Computed values

TiInSe2 (space group P-6m2); DFT (r2SCAN); E_form: -0.92 eV per atom
ZnRhLa4 (space group F-43m); DFT (r2SCAN); density of states at the Fermi energy: 0.76 per eV per atom